First-principles data

With DFT (r2SCAN), we obtain for Ti4W (space group I4/m) a softest optical mode frequency at q = 0 (negative if unstable) of 75.19 cm-1.

Calculations on TaTi$_3$Mo$_4$ (space group Pmmm) with HSE12s yield a softest optical mode frequency at q = 0 (negative if unstable) of 70.35 cm-1.